We ran r²SCAN+rVV10 on Ba2BiFeS5 (space group Pnma) (at 600 K) and found that its κL along a in a single 100 nm grain is 0.63 W/(m·K), its lattice thermal conductivity along the b axis within a single 100 nm grain is 0.76 W/(m·K) and its intragranular κ_lat along the c axis (grain size 100 nm) is 0.58 W/(m·K).
We ran r²SCAN and r²SCAN+rVV10 on defect chalcopyrite HgIn2Te4 (space group I-4) and found that its highest polar LO phonon frequency is 184 cm^-1.